NiGeSe (Pmn21)
functional: r2SCAN meta-GGA
mean atomic volume: 16.7 Å3/atom